DFT results

orthorhombic ordered GaAs0.8Sb0.2(1 0 0) surface (space group Imm2) (8.1 Å thick film) was studied in PET-OMat-S (machine-learned potential), where its surface energy equals 0.50 J/m2. Within PET-OMat-S (machine-learned potential), orthorhombic PtSn4(1 1 0) surface (space group Ccce) (5.6 Å thick film) is found to have a surface energy of 0.46 J/m2. The (11-20) surface of SnGeSeTe (space group R3m) (6.3 Å film) was studied in r2SCAN meta-GGA, where its surface energy equals 0.35 J/m2. Within DFT (PBE), orthorhombic CuSbS2(1 0 0) surface (space group Pmn2_1) (3.9 Å thick film) (remark: doubtful: it includes the strain energy of another functional's geometry) is found to have a surface energy of 0.07 J/m2.